Zr3Mn3Ge2Si [P-62m] was studied in r²SCAN, where its mean Zr Bader volume equals 14.9 Å^3, its mean Mn Bader volume equals 14.2 Å^3, its mean Ge Bader volume equals 22.3 Å^3 and its mean Si Bader volume equals 19.0 Å^3.
Within r²SCAN, VMn2As4 [C2/m] is found to have a ΔHf of -0.38 eV/atom.
Within r²SCAN, Pd2Au3In [Fddd] is found to have a calculated Eg (with SOC) of 0.00 eV.
YNi2GeP [I4mm] was studied in r²SCAN, where its average interband ε₂ between 800 and 2500 nm equals 22.
Within r²SCAN, Pd3CuTe [P21/m] is found to have a free-carrier plasma frequency of 4.06 eV, a square root of the mean-square Fermi velocity of 4.78 ×10⁵ m/s, a product of electrical resistivity ρ and carrier mean free path λ of 15.0 ×10⁻¹⁶ Ω m², a min. plasma freq. of 3.11 eV, a max. plasma freq. of 5.02 eV and a figure of merit ρλ along the optimal transport axis of 10.2 ×10⁻¹⁶ Ω m².
TiTaNb4 [C2/m] was studied in r²SCAN, where its optical dielectric constant (real part, 633 nm) equals -4.5 and its imaginary part of the dielectric constant at a wavelength of 633 nm equals 14.
Within r²SCAN+rVV10 shifted to the HSE06 gap, C14H20O5 [P21] is found to have a refractive index in the long-wavelength limit of 1.67, a high-frequency dielectric constant of 2.78, a refractive index at 589 nm of 1.69, a zero-frequency electronic birefringence Δn(0) of 0.101, a Δn(589 nm) of 0.114 and a νd of 40.
PdGe2 [Cmce] was studied in r²SCAN, where its minimum Ge–Ge interatomic distance equals 2.54 Å and its minimum Pd–Ge interatomic distance equals 2.60 Å.